| formula | system | functional | remark | effective correlation energy U (charge +1) [eV] | effective correlation energy U (charge 0) [eV] | effective correlation energy U (charge -1) [eV] |
|---|---|---|---|---|---|---|
| a Si vacancy near the interface of SiO2 on 4H-SiC(1-100) | 2.1 Å into the 4H-SiC from interface 2, at a site bonded to 4 C | hybrid DFT (HSE06) | one site in one model; the defect moves or rebonds away from this site; includes a wider rearrangement of the stack; this method missed its lab check | 1.33 | 0.83 | -0.66 |